Simulation summary

HSE06 on r²SCAN geometries (VASP) run on cubic Si (silicon) (Fd-3m), C_Si at the ESF on the (111) plane, charge 0 (remark: not checked against measurements) finished: segregation energy (on the site nearest the fault plane, negative if bound) = 0.018 eV, segregation energy (on the lowest site near the fault, negative if bound) = 0.000 eV